Simulation summary

| Compound | Symmetry | Theory | Electronic heat capacity coefficient calculated with r2SCAN, after any correction for spin-orbit interaction [mJ/(mol K²)] |
|---|---|---|---|
| hexagonal intermetallic MoRu₇ | P6̄m2 | r²SCAN with the coupling to phonons | 24.41 |